DFT results

1. a-In-Ga-O (cation ratio In:Ga = 3:1), O atom (neighbours Ga at 2.02 Å (which has 5 O), In at 2.08 Å (6 O), In at 2.14 Å (6 O), In at 2.64 Å (6 O)), sample 5, generated by quenching, no defect introduced, smeared by 1 eV, energy axis anchored to the peak position measured for ZnO: r2SCAN with half a core hole (remark: not checked against measurements; a learned potential made the glass) peak cross-section of the O K-edge absorption (1st of 3 peaks) 1.07 Mb, peak cross-section of the O K-edge absorption (2nd of 3 peaks) 0.60 Mb, peak cross-section of the O K-edge absorption (3rd of 3 peaks) 1.00 Mb